Calculated properties

formula	space group	case	theory	remark	result
the gas-phase dissociation HfEt(NMe2)2⁻ → HfEt(NMe2) + NMe2⁻	-	-	ωB97M-V//ωB97X-D3(BJ)	not checked against measurements; the spin-orbit correction may lower a closed shell slightly too much; more diffuse functions might bind the anion more	dissociation energy at 0 K 3.48 eV
decomposition of adsorbed cyclic CH(SiH)CHCHCHCH to adsorbed cyclopentadienyl and adsorbed SiH on the silicon-terminated (011) surface of PtSi (axes ordered b < a < c)	-	-	rev-vdW-DF2	not checked against measurements	reaction energy (each species adsorbed separately) 0.37 eV
OsGe<sub>2</sub>	C2/m	r2SCAN-relaxed structure, b < c < a	r2SCAN + Boltzmann transport with a constant mean free path	this method missed its lab check; its Fermi surface is small, so slight doping could change this greatly; it has a gap, or nearly one, in some functional, so may be no metal; a component's sign depends on the scattering that is assumed; the bands' parts of the mean Hall coefficient nearly cancel, so unequal scattering could change even its sign; so anisotropic that a polycrystal's value can lie far from the mean	ordinary weak-field Hall coefficient at 295 K (negative if electron-like) (averaged over directions) -3.93 ×10⁻¹⁰ m³/C
amorphous HfO<sub>2</sub> with 6.7 OH/nm²	-	reaction [C2H5S]* + HfCl4 → Cl* + [C2H5S]HfCl3 at a full inhibitor layer of ethanethiol (bound by EtSH + OH* → C2H5S* + H2O; 3.3 per nm²), A = 1.19 nm² per cell	optB88-vdW//r2SCAN+rVV10	not checked against measurements; one patch of a glass that a learned potential made	reaction energy (from the separated reactants to the separated products) 0.18 eV
W (110), bare	-	reaction HfCl4 → HfCl3* + Cl* at a full inhibitor layer of butylphosphonic acid (bound by BuPO3H2 → PC4H10O3* + ½ H2; 5.4 per nm²), A = 1.48 nm² per cell	optB88-vdW//r2SCAN+rVV10	not checked against measurements; includes a rearrangement of the surface; the inhibitors move aside, over an unknown barrier	reaction energy (from the separated reactants to the adsorbed products) -0.27 eV
amorphous In-Ga-Zn oxide (In:Ga:Zn = 2:1:3)	-	O atom (bonded to 2 In, 1 Ga and 1 Zn at 1.97 to 2.28 Å), defect-free, quenched sample 1	r2SCAN	such values missed their lab check; a learned potential made the glass	quadrupole coupling C_Q of ¹⁷O -2.70 MHz; field-gradient asymmetry η 0.76
rutile (TiO<sub>2</sub>)	-	Na<sub>i</sub>	DD-RSH-CAM	-	distance from the Na atom to its nearest neighbour, O (charge +1) 1.96 Å; distance from the Na atom to its nearest neighbour, O (charge 0) 1.96 Å
clean p(2×2)-reconstructed Ge(100) surface with asymmetric dimers	-	methylsilane adsorbed, 10 Pa gas pressure, 1.28 nm² cell	transition-state theory on rev-vdW-DF2//r2SCAN+rVV10	this method missed its lab check on desorption	log10 of the equilibrium fractional coverage by the intact molecule, ignoring reactions (250 °C) -7.8
A15 Mo<sub>3</sub>Ge	-	r2SCAN-optimized geometry	PBEsol	-	ballistic conductance per area (across the (001) plane) 0.808 ×10¹⁵ S/m²; ballistic conductance per area (across the (110) plane) 0.775 ×10¹⁵ S/m²; ballistic conductance per area (across the (111) plane) 0.776 ×10¹⁵ S/m²
cyclo[CH2CH2CH2CH2CH2CH2CH2CH2] adsorbed on Rh(111)	-	-	detailed balance with unit sticking on rev-vdW-DF2	this method missed its lab check on binding energies	log10 of the desorption rate constant in s⁻¹ (200 °C) 7.4; log10 of the desorption rate constant in s⁻¹ (300 °C) 8.9; log10 of the desorption rate constant in s⁻¹ (400 °C) 10.0
reaction Ru(cymene)(chd)* → Ru(cyclo[C(C(CH3)2)CHCHC(CH3)CHCH])(chd)* + H* on Ru(0001) precovered with 5.7 NH per nm²	-	1.59 nm² cell, chd: 1,3-cyclohexadiene, cymene: p-cymene	RPBE//rev-vdW-DF2	the barrier may be too high, as the path starts above the reactants' lowest state; it binds differently on the clean surface	energy of the transition state less that on the clean surface, both relative to the gas 1.42 eV
the reactant complex of the gas-phase abstraction Al(CH3)2Cl + SiH3 → Al(CH3)2 + SiH3Cl	-	doublet	ωB97X-D3(BJ)	-	Al-Cl distance (bond that the reaction breaks) 2.14 Å; Al-Cl Mayer bond order (bond that the reaction breaks) 1.04; Si-Cl distance (bond that the reaction forms) 3.34 Å; Si-Cl Mayer bond order (bond that the reaction forms) 0.08